Computed values

| Formula | Space group | experiment | Method | Bulk modulus [GPa] |
|---|---|---|---|---|
| D019 Fe3Sn | P63/mmc | - | DFT (r2SCAN) | 117 |
| BC6N | R3m | - | DFT (r2SCAN) | 428 |
| MgSi(BO3)2 | R-3 | - | DFT (r2SCAN) | 179 |
| Fe4Pt3O12 | P63/mmc | - | r²SCAN+U | 183 |
| HfO2 | Pa-3 | HfO2 (PbCl2 type, Pnma): bulk modulus = 340 GPa | DFT (r2SCAN) | 256 |
| MnPd4H | P4/mmm | - | DFT (r2SCAN) | 165 |
| KIn4As3 | P-3m1 | - | r²SCAN+rVV10 | 39 |
| CaPtTe | F-43m | - | r²SCAN+rVV10 | 79 |
| ClF5 | I4 | - | DFT (r2SCAN) | 6 |
| Li6Tc3N6HF2 | P63/mcm | - | DFT (r2SCAN) | 148 |
| MgCO3·5H2O | P-1 | - | r²SCAN+rVV10 | 26 |
| Zr6MnRu3Al2O2 | Imm2 | - | DFT (r2SCAN) | 171 |
| Li2FeO3 | C2/m | - | r²SCAN+U | 106 |
| Cu9Mg8Fe3Sb4O27 | Cm | - | r²SCAN+U | 131 |
| ZnMo2O7 | P1 | - | DFT (r2SCAN) | 55 |
| MnFe2CoBe8 | P-4m2 | - | DFT (r2SCAN) | 140 |
| Ni4SeS3 | P-6m2 | - | DFT (r2SCAN) | 109 |
| La7V8O24 | P1 | - | DFT (r2SCAN) | 185 |
| Mg8VO9 | P-3m1 | - | DFT (r2SCAN) | 169 |
| Sr8Ni4O15 | C2/m | - | DFT (r2SCAN) | 122 |
| SeIBr | Pna21 | - | r²SCAN+D4 | 11 |
| Ti3Mo18Re6Se32 | R3 | - | DFT (PBEsol) | 54 |
| Mn2BiTe | Pnma | - | DFT (r2SCAN) | 40 |
| Cu2Mn4WTe8 | P-42m | - | r²SCAN+rVV10 | 21 |
| YCr2Mo5O12 | R3 | - | r²SCAN+U | 194 |
| ZrTc | Pm-3m | - | DFT (r2SCAN) | 183 |
| CaCu3SnTc3O12 | P21/m | - | r²SCAN+U | 221 |
| CaCuMn2Tc4O12 | Immm | - | r²SCAN+U | 215 |
| Mn5FeAl3B6 | Amm2 | - | DFT (r2SCAN) | 152 |
| AcAgPo2 | R-3m | - | r²SCAN+rVV10 | 43 |
| VPdSi | Pnma | - | DFT (PBEsol) | 185 |
| CaGaAlSe4 | P4/nbm | - | r²SCAN+rVV10 | 40 |